Simulation summary

| compound | space group | functional | result |
|---|---|---|---|
| Cs2CaIBr3 | Immm, No. 71 | r2SCAN+rVV10 | average electron effective mass 0.41 m₀ |
| CaNiSc4O8 | R3m, No. 160 | r2SCAN+U | average spin moment per Ni atom including induced moments 2 Bohr magnetons |